Formula & Case & Method & Remark & Change in electron barrier height, ΔΦ$_B$,n (positive = higher EWF) [eV] \\
\hline
Y_Hf substitution in the TiN(001)/amorphous HfO$_2$/TiN(001) sandwich containing 5.2 extra O per nm² & 2.8 Å from the electrode's outer plane at interface 1, at a site bonded to 1 N + 7 O, 8.6×10¹³ per cm² & HSE06 hybrid DFT & one site in one model; only its sign was checked against measurements & 0.13 \\